First-principles data

When a Hf_In center in ZB indium(III) arsenide (charge +1, defect conc. 1E20 cm-3, w/o free-carrier scattering) is calculated with HSE06 (partly with r2SCAN force constants) + T-matrix and Boltzmann transport (remark: the same calculation in r2SCAN missed its lab check on dopants that give free carriers; the defect's scattering is probably a little low), the mean phonon-defect scattering rate τ⁻¹ at a frequency of 0.5 THz is 0.11 ns⁻¹, the mean phonon-defect scattering rate τ⁻¹ at a frequency of 1 THz is 3.3 ns⁻¹, the mean phonon-defect scattering rate τ⁻¹ at a frequency of 1.5 THz is 29 ns⁻¹ and the mean phonon-defect scattering rate τ⁻¹ at a frequency of 2 THz is 25 ns⁻¹.
We ran ωB97X-D3(BJ) on gaseous Ir(NH2)2 (name: diamidoiridium) and found that its q_Hirshfeld(Ir) is 0.11 e, its Hirshfeld charge per amido ligand is -0.06 e, its unpaired spin population on iridium from Hirshfeld analysis is 1.01 and its Hirshfeld spin population ρs of each NH₂ ligand is 0.00.
We ran transition-state theory on optB88-vdW//r2SCAN+rVV10 on the reaction [C6H13S]* + Ru(EtCp)2 → EtCp* + [C6H13S]Ru(EtCp) (Ru(EtCp)2 = bis(ethylcyclopentadienyl)ruthenium) at a full inhibitor layer of hexanethiol (bound by HexSH → C6H13S* + ½ H2; 6.1 per nm²) on bare Cu(111) (1.48 nm² cell, gas at 10 Pa) (remark: not checked against measurements; a structure isn't fully relaxed; an inhibitor lifts off the surface, over an unknown barrier; from a constrained structure, not a true saddle; its electronic state is in doubt; the final products' energy is unknown; with estimated vibrations) and found that its log10 of the net rate per site in s⁻¹ at 150 °C, ignoring competing reactions is -70.9, its log10 of the net rate per site in s⁻¹ at 250 °C, ignoring competing reactions is -57.4 and its log10 of the net rate per site in s⁻¹ at 350 °C, ignoring competing reactions is -48.3.
We ran scalar-relativistic r2SCAN on an isolated system of one neutral strontium atom and one neutral iridium atom (spin treatment: unrestricted, state: lowest found) and found that its excess of α over β electrons at an interatomic distance of 1.4 Å is 1, its excess of α over β electrons at an interatomic distance of 1.5 Å is 1, its excess of α over β electrons at an interatomic distance of 1.6 Å is 1, its excess of α over β electrons at an interatomic distance of 1.8 Å is 1, its excess of α over β electrons at an interatomic distance of 2 Å is 1 and its excess of α over β electrons at an interatomic distance of 2.2 Å is 1.